Computed values

| formula | space group | case | functional | remark | result |
|---|---|---|---|---|---|
| free-standing (0001) film of 8 cation layers cut from layered hexagonal (P63/mmc) GaN | - | Miller indices referred to a 3.3 × 3.3 × 4.7 Å cell, clean surface | r2SCAN+rVV10 | not checked against measurements | γ_surf (mean of both faces) 0.64 J m-2; energy relative to bulk wurtzite (P63mc) 586.3 meV per cation; energy of the crystal that it was cut from relative to the bulk wurtzite (P63mc) phase 491.3 meV per cation; vacuum-level difference ΔE_vac between the two sides (absolute value) 0.00 eV |
| monoclinic ZrO2 | P2_1/c | Zr-site Sb, charge 0, spin 1/2, about C1 symmetry, nucleus: O with 3 Zr at 2.11 to 2.22 Å, 2.55 Å from the atom with the most spin | r2SCAN on HSE06 geometries | this charge is never the stable one; in a test radical the isotropic part was over 25% off the all-electron value | ¹⁷O isotropic hyperfine coupling constant -21.0 MHz; ¹⁷O anisotropic hfi parameter (A∥ − a)/2 -6.45 MHz |